Formula & Case & Method & Remark & Result \\
\hline
clean RuAl(110) surface & F atom (in FS; bonded to S) of reacted SF4 (split into FS (on Ru), F (on Al) and 2 × F (on Al and Ru)), surface coverage 1.00 nm⁻² & r²SCAN+rVV10 & other products may be lower & fluorine–sulfur bond length 1.68 angstrom; perpendicular height above the outermost heavy atom of the adsorbate-free substrate 2.9 angstrom \\
Mn-substituted polar orthorhombic HfO$_{2}$ with Mn on 9.38% of cation sites and 4.69% of the O sites vacant to compensate it & at zero stress, single quasirandom Hf$_{29}$Mn$_{3}$O$_{61}$ supercell without domain walls, tensor axes: 1 long axis, 3 along P (P = 0 in fluorite) & PBEsol & not checked against measurements; the polar phase is strongly distorted & elastic constant C$_{44}$ 63 GPa; elastic constant C$_{55}$ 40 GPa; elastic constant C$_{66}$ 61 GPa \\
bixbyite In$_{2}$O$_{3}$ & Si dopant on an In site (Si$_{\mathrm{In}}$), S$_{6}$ site of the In sublattice, net charge +1, ignoring scattering by free electrons and holes & HSE06 (partly with r²SCAN force constants) + T-matrix and Boltzmann transport & the same calculation in r2SCAN missed its lab check on dopants that give free carriers; the defect's scattering is probably a little low & lattice thermal conductivity κ$_{L}$ (300 K, 1e17 defects/cm³) 12.8 W/(m·K); lattice component of the thermal conductivity at room temperature with 1 × 10¹⁸ defects per cm³ 12.7 W/(m·K); phonon thermal conductivity at room temperature and a defect density of 1 × 10¹⁹ cm⁻³ 12.6 W/(m·K); lattice thermal conductivity κ$_{L}$ (300 K, 1e20 defects/cm³) 11.8 W/(m·K); phonon heat conductivity for 1 × 10²¹ defects per cubic centimeter at room temperature 8.55 W/(m·K) \\
amorphous oxide of indium, gallium and zinc, metal atomic ratio 2:2:1 & - & TASK & a learned potential made the glass; this method's gaps are too narrow, to judge by measurements; larger cells give narrower gaps & calculated band gap including tail states 2.37 eV \\